With r²SCAN, we obtain for the neutral carbon interstitial (C_i) in Au1 Pd14 Zr1 in P4/mmm (32-atom supercell, referenced to the pure elements) a defect formation energy of 0.66 eV.